Task: estimate the revTPSS result for ZrTaCSi (R3m, No. 160).
Answer: volume 15 Å³ per atom

Q: What does PBE give for HfZr3O8 (I-42m, No. 121) (-2.4% biaxial strain in the (001) plane)?
A: The energy relative to the unstrained cell is 22.91 meV/atom and the mean in-plane stress, positive in tension is -13.76 GPa.

Q: What does HSE06 give for KLiO (F-43m, No. 216)?
A: The computed band gap is 3.7 eV.

Task: estimate the PW91 result for Li5Cl4Br (I4/mmm, No. 139) (at 8 GPa).
Answer: hole mass (harmonic mean over directions) 0.843 m_e

Task: estimate the HSE06@PBE result for α-Cd3TeO6 (+2% biaxial strain in the (001) plane, other dimensions held).
Answer: computed band gap 1.9 eV

Task: estimate the PBE+D3(BJ) result for InGaNAs (R3m, No. 160).
Answer: volume 19 Å³ per atom

Q: What does PBEsol give for α-Sn (+3% uniaxial strain along [111])?
A: The density of states within about 0.2 eV of the Fermi level is 0.082 states/eV per atom, the energy relative to the unstrained cell is 5.409 meV/atom and the uniaxial stress, positive in tension is 1.884 GPa.

Q: What does PBE+D3(BJ) give for CsSnClI2 (Pmmm) (-1% uniaxial strain along [010])?
A: The mean electron effective mass is 0.82 electron masses.

Task: estimate the PBE result for rock-salt TiN (Fm-3m) (-1% biaxial strain in the (110) plane).
Answer: density of states within about 0.2 eV of the Fermi level 0.418 states/eV per atom, mean Fermi velocity 7.080 10⁵ m/s, energy relative to the unstrained cell 3.387 meV/atom and mean in-plane stress, positive in tension -5.911 GPa

Task: estimate the rev-vdW-DF2 result for SnZnS2 (R3m, No. 160) (remark: doubtful).
Answer: lattice constant c 23.31 Å

Q: What does r²SCAN give for a two-dimensional crystal of H4MgCdO4 (+4% biaxial strain in its plane)?
A: The ionization potential is 4.6 eV.

Q: What does rev-vdW-DF2 give for NbMo (Cmmm)?
A: The density of states within about 0.4 eV of the Fermi level is 0.656 states/eV per atom.

Q: What does LDA give for In4GaAsSb4 (R-3m, No. 166)?
A: The density of states within about 0.2 eV of the Fermi level is 0.573 states/eV per atom.

Q: What does PBE give for MnFeC2O6 (R-3, No. 148)?
A: The volume is 10 Å³ per atom.

Q: What does GFN1-xTB (tight binding) give for B2NP (P-6m2) (at 4 GPa) (remark: doubtful: it relaxed to a cell whose proportions differ from the given one's by over 8%)?
A: The computed band gap is 0.6 eV.

Task: estimate the SevenNet-l3i5 (machine-learned potential) result for RuSi2 (Fm-3m, No. 225) (on the lattice of CoSi2).
Answer: elastic constant C11 156.4 GPa, elastic constant C12 218.8 GPa and elastic constant C44 -80.53 GPa

Q: What does PBEsol give for BaCaSn2O6 (Imm2)?
A: The mean electron effective mass is 0.33 electron masses.

Task: estimate the LDA result for Al2CO (P-6m2, No. 187).
Answer: volume 10 Å³ per atom

Q: What does LDA give for Nb3Mo3PtAl (Pmm2)?
A: The density of states within about 0.2 eV of the Fermi level is 1.115 states/eV per atom.

Q: What does optB88-vdW give for a two-dimensional crystal of CdSe?
A: The computed smallest direct gap is 1.316 eV.

Q: What does PBE give for MgCdTe2 (R3m, No. 160)?
A: The density is 4.604 g/cm³, the mean distance to the nearest neighbour is 2.832 Å, the lattice constant a is 4.646 Å, the lattice constant c is 22.69 Å and the shortest distance from Cd to another atom is 2.859 Å.

Task: estimate the PBEsol result for Cs2ClBr (P4/mmm, No. 123) (+3.6% biaxial strain in the (001) plane, other dimensions held) (remark: without LO-TO splitting).
Answer: highest zone-center phonon frequency 110 cm⁻¹

Task: estimate the MACE-MPA-0 (machine-learned potential) result for Co3Pd2 (C2/m, No. 12).
Answer: formation energy 0.1 eV per atom

Q: What does PBE give for Ni2Pt2GeSi3 (Pm, No. 6) (-1.6% uniaxial strain along [010])?
A: The energy relative to the unstrained cell is 1.224 meV/atom and the uniaxial stress, positive in tension is -1.903 GPa.

Q: What does PBE+U give for RbPCrO4 (Pna21)?
A: The lattice constant a is 8.924 Å, the lattice constant b is 9.532 Å and the lattice constant c is 5.379 Å.

Q: What does PET-OMAD-S+D3(BJ) (machine-learned potential) give for GaAl4P5 (Cm, No. 8) (-2% biaxial strain in the (001) plane)?
A: The energy relative to the unstrained cell is 7.231 meV/atom and the mean in-plane stress, positive in tension is -2.953 GPa.

Task: estimate the HSE06@PBE result for Ga2AlP3 (I-4m2, No. 119) (+1% biaxial strain in the (110) plane).
Answer: computed smallest direct gap 2.512 eV

Task: estimate the MACE-MPA-0 (machine-learned potential) result for Li2AuSb (F-43m, No. 216) (+2.4% uniaxial strain along [111], other dimensions held).
Answer: energy relative to the unstrained cell 3.197 meV/atom and uniaxial stress, positive in tension 2.254 GPa

Q: What does r²SCAN give for CsLi3S2 (P-3m1, No. 164) (+1% biaxial strain in the (0001) plane)?
A: The lattice constant a is 5.999 Å, the density is 1.861 g/cm³, the mean distance to the nearest neighbour is 2.500 Å, the shortest distance from S to its first shell of neighbours is 2.226 Å and the longest distance from S to its first shell of neighbours is 2.226 Å.

Q: What does PBE give for InGaP2 (P3m1, No. 156)?
A: The formation energy is -0.3 eV per atom.

Q: What does PBEsol give for ThSbTe (P4/nmm, No. 129)?
A: The volume is 29 Å³ per atom.

Task: estimate the PBE result for Pb2BiVO6 (P4/mmm) (remark: not the ground state; doubtful: it includes the strain energy of another functional's geometry).
Answer: formation energy -1.3 eV per atom